DFT results

B3LYP run on GdSc4In3O12 (P3m1) (remark: doubtful: it includes the strain energy of another functional's geometry) finished: GdScO3–ScInO3 mixing energy (P-3m1 endmembers as reference) = 13.44 meV/atom